Simulation summary

Hf2La2O5S2 (I4/mmm, no. 139) by r2SCAN → density 6.62 g/cm³, energy above competing phases -11 meV/atom, cohesive energy 7.15 eV/atom
N3SiTi4(01-15) surface (R-3m, no. 166) by r2SCAN → surface energy 1.9 J/m2
BaO16Ta6 (Amm2, no. 38) by r²SCANh (remark: without LO-TO splitting) → highest zone-center phonon 908 cm-1
ReMn2 (P63/mmc) by r2SCAN → magnetic moment 0.0 μB/atom
Cd3Cs4Te7 (Cm, no. 8) by r²SCAN+rVV10 → shear modulus 5 GPa, Young's modulus 14 GPa
CSc2Tl (P6_3/mmc, no. 194) by r2SCAN → formation energy -0.6 eV/atom
Ge3Se2Te (P-3m1, no. 164) by r²SCAN+rVV10 → magnetic moment 0.0 μB/atom
AlB2-type B2Mo by r2SCAN → formation energy -0.3 eV/atom [experiment: formation enthalpy = -96.3 kJ/mol (hexagonal, 298 K)]